Simulation summary

amorphous InGaZnO4 with a low mass density of 5.53 g cm⁻³, O atom (bonded to 2 In and 1 Ga; 2.97 Å from the defect) at an O vacancy holding one H (charge +1; as H on metal; the missing O was bonded to 2 In and 1 Ga; nearest metals In at 2.1 Å, In at 2.2 Å, Ga at 2.9 Å, Zn at 3.8 Å and Zn at 4.1 Å); DFT-r2SCAN (remark: such values missed their lab check; a learned potential made the glass); quadrupole coupling C_Q of ¹⁷O: 4.92 MHz; field-gradient asymmetry η: 0.42